Crystal & Space group & Theory & Remark & Formation energy per atom [eV atom⁻¹] \\
\hline
Cu-Au-Pd-In compound CuAu2PdIn & P3m1 & DFT (PBEsol) & - & -0.04 \\
LaZn2Ga3 & P6/mmm & OFR2 & - & -0.35 \\
Pt-Cu-Al compound Pt4CuAl3 & P4/mmm & TM & doubtful: it includes the strain energy of another functional's geometry & -0.77 \\
Os-Ga-Al compound OsGaAl & I4mm & vdW-DF-cx & doubtful: it includes the strain energy of another functional's geometry & -0.33 \\
Pd-Mg-Zn compound Pd9Mg2Zn & P-3m1 & r²SCAN+SOC & - & -0.41 \\
strontium magnesium bismuth antimonide (SrMg2BiSb) & Cmcm & PBEsol+D3(BJ) & - & -0.62 \\
Hf-Pt-Zn compound Hf4PtZn & Cmmm & MACE-MPA-0 (machine-learned potential) & - & -0.46 \\
S3SeSnTa & P3m1 & r²SCAN+rVV10 & - & -0.82 \\
RhAlF6 & R-3 & r2SCAN meta-GGA & - & -2.80 \\
Al2Ga2P3Sb & R3m & PET-OMat-S (machine-learned potential) & - & -0.35 \\
Ru-Ni-Pt compound RuNiPt2 & Fm-3m & DFT-LDA & doubtful: it includes the strain energy of another functional's geometry & 0.30 \\
Be2SeTe3Zn2 & Cm & DFT (PBEsol) & - & -0.44 \\
Ti2MoAl5 & Pmmm & HSE06 hybrid DFT & doubtful: it includes the strain energy of another functional's geometry & -0.40 \\
Sr2HfSe4 & Pbam & DFT (PBEsol) & - & -1.72 \\
rubidium silver sulfide (RbAgS) & P63/mmc & vdW-DF3-opt2 & - & -0.75 \\
yttrium indium oxide & Cm & DFT-LDA & doubtful: it includes the strain energy of another functional's geometry & -2.90 \\
Mg2Hg2TeSe3 & Fmm2 & HSE06 hybrid DFT & - & -0.80 \\
Zr-Ni-In compound ZrNi2In3 & P6/mmm & r2SCAN meta-GGA & - & -0.06 \\
Cd2Pb4S3SeTe2 & Cm & MACE-MPA-0 (machine-learned potential) & - & -0.47 \\
Ag-Au-Al compound AgAu2Al & Cm & DFT (PBEsol) & doubtful: it relaxed to a cell whose proportions differ from the given one's by over 8% & -0.24 \\
Ca-Mg-Pt compound CaMg2Pt3 & P4/mmm & r²SCAN+SOC & - & -0.82 \\
osmium indium oxide (OsInO4) & P21/c & optPBE-vdW & doubtful & -1.35 \\
Ti-Cr-Ga compound TiCr5Ga2 & P-4m2 & MACE-MPA-0 (machine-learned potential) & - & -0.12 \\
niobium zirconium tin selenide (NbZrSnSe6) & R3 & rVV10 & - & -0.76 \\
As2BiSc6Se3 & C2/m & DFT (PBEsol) & - & -1.44 \\
tin tantalum carbide (Sn3TaC) & Pm-3m & r2SCAN meta-GGA & - & 1.31 \\
CaPdRuSi2 & I-4m2 & r2SCAN meta-GGA & - & -0.82 \\
ordered Mg0.125Zn0.875O & P3m1 & r2SCAN meta-GGA & - & -1.79 \\
ZnCd4S2Se3 & R3m & DFT (PBEsol) & - & -0.59 \\
MnO6Pb2Te & Fm-3m & vdW-DF2 & not the ground state; doubtful & -1.43 \\
cesium silver telluride (CsAgTe) & P63/mmc & HSE06 hybrid DFT & - & -0.79 \\
Sn2Sb3As3 & Fmm2 & WC & doubtful: it includes the strain energy of another functional's geometry & 0.00 \\